Computed values

Calculations on InGa2Al3N6 [Cm] (+0.5% uniaxial strain along [001]) with r²SCAN yield a hole mass (harmonic mean over directions) of 0.753 m_e, an energy relative to the unstrained cell of 0.322 meV/atom and a uniaxial stress, positive in tension of 1.690 GPa. Calculations on Pb3SeO6 [Cmcm] with DFT-LDA (remark: doubtful) yield a hole mass (harmonic mean over directions) of 3.457 m_e. With rev-vdW-DF2, we obtain for Mo3WS8 [Pmm2, #25] (-1.6% biaxial strain in the (010) plane) a hole mass (harmonic mean over directions) of 0.761 m_e. Calculations on Pb2TiSnO6 [I4mm, #107] with mBJ yield a hole mass (harmonic mean over directions) of 0.731 m_e. Calculations on cubic perovskite barium titanate (+2.4% biaxial strain in the (001) plane) with GGA-PBE yield a hole mass (harmonic mean over directions) of 1.181 m_e, an energy relative to the unstrained cell of 12.95 meV/atom and a mean in-plane stress, positive in tension of 6.502 GPa. Calculations on CdMgCl4 [C2/m, #12] with BLYP+D3 (remark: doubtful) yield a hole mass (harmonic mean over directions) of 1.473 m_e. With GGA-PBEsol, we obtain for CsRbSCl6 [P4/nmm, #129] (remark: doubtful) a hole mass (harmonic mean over directions) of 2.502 m_e. With PBE+D3(BJ), we obtain for W4S3Se5 [Cm] (-0.75% biaxial strain in the (100) plane) a hole mass (harmonic mean over directions) of 0.784 m_e, an energy relative to the unstrained cell of 1.816 meV/atom and a mean in-plane stress, positive in tension of -1.985 GPa. With GGA-PBEsol, we obtain for YAl2N3 [Cmc2_1, #36] a hole mass (harmonic mean over directions) of 1.271 m_e. Calculations on GaPO4 [I-4] with r²SCAN (remark: doubtful) yield a hole mass (harmonic mean over directions) of 4.495 m_e. With r²SCAN, we obtain for Ge2SeTe [Pmn2_1, #31] (+1.12% shear strain between [001] and [010]) a hole mass (harmonic mean over directions) of 0.205 m_e. Calculations on aluminum nitride (AlN) (-0.5% biaxial strain in the (10-10) plane) with MS2 yield a hole mass (harmonic mean over directions) of 0.651 m_e. Calculations on Hf4ZrSe10 [P-3m1] (+2.4% biaxial strain in the (0001) plane, other dimensions held) with PBE+D3(BJ) yield a hole mass (harmonic mean over directions) of 0.442 m_e, an energy relative to the unstrained cell of 11.75 meV/atom and a mean in-plane stress, positive in tension of 3.133 GPa. With GGA-PBEsol, we obtain for hexagonal lithium antimonide a hole mass (harmonic mean over directions) of 0.435 m_e. Calculations on Zr3HfO8 [Pmm2, #25] with GGA-PBEsol (remark: doubtful) yield a hole mass (harmonic mean over directions) of 1.716 m_e. Calculations on a nanosheet of Sc2Ge2Se5 with DFT-LDA (remark: doubtful) yield a hole mass (harmonic mean over directions) of 0.376 m_e. With r²SCAN, we obtain for K2PtC2 [P-3m1] (+1% uniaxial strain along [11-20]) (remark: doubtful) a hole mass (harmonic mean over directions) of 0.475 m_e. Calculations on W3MoS6Se2 [P3m1, #156] (+3% uniaxial strain along [11-20], other dimensions held) with PBE+D3(BJ) yield a hole mass (harmonic mean over directions) of 0.677 m_e, an energy relative to the unstrained cell of 10.44 meV/atom and a uniaxial stress, positive in tension of 6.242 GPa. Calculations on cubic strontium titanate [Pm-3m, #221] (+1.5% biaxial strain in the (001) plane) with r²SCAN (remark: doubtful) yield a hole mass (harmonic mean over directions) of 1.209 m_e. With GGA-PBEsol, we obtain for LaLuAl2O6 [R32, #155] a hole mass (harmonic mean over directions) of 0.902 m_e. With rVV10, we obtain for Ga2B2N3As [Pmm2, #25] a hole mass (harmonic mean over directions) of 1.512 m_e. With BLYP+D3, we obtain for cesium copper trichloride (CsCuCl3) [C222_1, #20] (+1% biaxial strain in the (001) plane) (remark: doubtful: the gap is so narrow that the bands may be inverted) a hole mass (harmonic mean over directions) of 2.159 m_e. Calculations on Ag4ClI3 [P3m1, #156] with PBE+D3(BJ) yield a hole mass (harmonic mean over directions) of 0.658 m_e. Calculations on La2PbSnO6 [R-3] with r2SCAN+rVV10 yield a hole mass (harmonic mean over directions) of 1.674 m_e.